r2SCAN predicts that TlGa3Al2N6 (thallium gallium aluminum nitride) (P3m1) has a density ρ of 6.399 g/cm^3, an avg. NN distance rNN of 1.941 angstrom, an a of 3.218 angstrom, a c lattice constant of 15.96 angstrom and an average distance from the N site to its 4 nearest neighbors of 1.984 angstrom. r2SCAN gives SnSi7Ge2 (Cm) a density ρ of 3.495 g/cm^3, an avg. NN distance rNN of 2.382 angstrom, an a of 20.56 angstrom, a b of 3.952 angstrom, a c lattice constant of 5.598 angstrom and a cell angle beta (conventional cell) of 105.8 deg. r2SCAN gives intermetallic Ta3MoW4 (Cmmm) a density ρ of 17.28 g/cm^3, an avg. NN distance rNN of 2.771 angstrom, an a of 6.418 angstrom, a b of 9.078 angstrom, a c lattice constant of 4.533 angstrom and an average distance from the Mo site to its 8 nearest neighbors of 2.771 angstrom. PBEsol gives intermetallic YNiGa2Al4 (P4/mmm) a density ρ of 4.830 g/cm^3, an avg. NN distance rNN of 2.504 angstrom, an a of 4.072 angstrom, a c lattice constant of 8.188 angstrom and an average distance from the Ni site to its 8 nearest neighbors of 2.435 angstrom. r2SCAN gives Sr4O3 (strontium oxide) (P-43m) a density ρ of 3.562 g/cm^3, an avg. NN distance rNN of 2.432 angstrom, an a of 5.706 angstrom and an average distance from the Sr site to its 3 nearest neighbors of 2.432 angstrom. Measurements on Se (R-3) find a density of 4.71 g/cm³ (rhombohedral Se6 (cyclohexaselenium), 293 K, X-ray density, X-ray diffraction) and a = 11.4 Å (rhombohedral, X-ray diffraction). rev-vdW-DF2 predicts that Se (R-3) has a density ρ of 4.897 g/cm^3 and an a of 11.00 angstrom. r2SCAN gives CdPb2SSe2 (Cmc2_1) a density ρ of 7.028 g/cm^3, an avg. NN distance rNN of 2.687 angstrom, an a of 17.33 angstrom, a b of 6.223 angstrom, a c lattice constant of 6.280 angstrom and an average bond length from Cd to its 4 closest atoms of 2.652 angstrom. r2SCAN gives Mg2Si2P3Sb (C2) a density ρ of 2.903 g/cm^3, an avg. NN distance rNN of 2.363 angstrom, an a of 11.93 angstrom, a b of 5.837 angstrom, a c lattice constant of 5.950 angstrom and a cell angle beta (conventional cell) of 118.1 deg.